Calculated properties

At the HSE06 level, a complex of one oxygen vacancy and added NH near the boundary between an amorphous SiO<sub>2</sub> film and the underlying amorphous InGaZnO<sub>4</sub> (atomistic model 2) (distance from interface 1 into the amorphous InGaZnO<sub>4</sub>: 0.5 Å) (remark: one site in one model; shallow levels aren't counted; the passivant doesn't stay bonded at the defect; includes a wider rearrangement of the stack; a more oxidized form may be more stable; a charge that is stable in HSE06 wasn't tried in r2SCAN) shows an energetically favored charge state with the Fermi level at the top of the valence band of amorphous InGaZnO<sub>4</sub> of 6 e. According to r²SCAN+rVV10, a single Co adatom on Cu(111) with Sn in a quarter of its top layer (remark: this method missed its lab check on metal adatoms; the added element's arrangement is assumed) has an adatom binding energy relative to the free atom (negative = bound) of -3.270 eV. At the HSE06 level, a cadmium-on-silicon substitution in zinc-blende SiGe (an ordered alloy, charge -1, spin 1/2, about Cs symmetry, nucleus: Cd with 4 Ge at 2.51 to 2.63 Å, part of the defect, 2.63 Å from the atom with the most spin) (remark: sensitive to the k-mesh; the isotropic part lacks core polarization) shows a principal component of the ¹¹¹Cd A tensor smallest in absolute value of -4.17 MHz, a principal component of the ¹¹¹Cd A tensor intermediate in absolute value of 175 MHz and a principal component of the ¹¹¹Cd A tensor largest in absolute value of 177 MHz. At the r²SCAN+rVV10 level, one Sc atom on substrate-free monolayer 1H-WS<sub>2</sub> with a W-centred vacancy including three of its first-shell S atoms (cut from the top face) (remark: not checked against measurements; leaving the opening costs more) shows a penetration barrier from above, relative to the landing site of 0.35 eV and an energy barrier for penetration through the sheet from below, measured from the landing site of 0.14 eV.